DFT results

VNb2CN2 [I4mm, No. 107] by MACE-MPA-0 (machine-learned potential) -> enthalpy of formation -0.78 eV/atom
WMoPt2 [Pm, No. 6], uniaxial strain ∥ [001]: +4.5%, transverse dimensions constant by r2SCAN -> density of states within about 0.2 eV of the Fermi energy 0.760 states/eV per atom, strain energy 37.36 meV atom⁻¹, longitudinal stress in uniaxial tension (+) or compression (−) 15.81 GPa
In2Al2N3As [Pm, No. 6] by r2SCAN -> theoretical band gap Eg 0.00 eV
boron antimonide (BSb) [P-6m2, No. 187] by LDA -> VRH shear modulus G 31.46 GPa, Hill-averaged Young's modulus 79.08 GPa, c11 271.4 GPa, c12 98.28 GPa, c13 3.17 GPa, c33 24.42 GPa
Cs2O6IBr [Cm, No. 8] by PBEsol -> shortest O–neighbor distance in the first coordination shell 1.678 Å, maximum first-shell bond length around oxygen 1.833 Å
Mn3Zn2Al [P4/mmm] by revPBE -> magnetic moment 1.40 Bohr magnetons per atom
InSc2AlN4 [P3m1, No. 156] by PET-OMAD-S (machine-learned potential) -> incompressibility 148 GPa
Au4NF [P-43m, No. 215] by PET-MAD-S 1.6 (machine-learned potential) -> atomic volume 18.7 Å^3/atom
VPd3 [I4/mmm, No. 139], lattice fixed to that of MnPd3 by WC -> magnetic moment 0.25 Bohr magnetons per atom
PdAuBi8 [C222, No. 21] by PET-OMat-S (machine-learned potential) -> atomic volume 29.5 Å^3/atom
Al3AsSb2 [I-4m2, No. 119] by PBEsol -> theoretical band gap Eg 0.91 eV
MgZnGe2O4 [Pm], on the lattice of MgCdGe2O4 by PBE -> ⟨dNN⟩ 1.955 Å, avg. NN distance at the Zn site (4 neighbors) 2.062 Å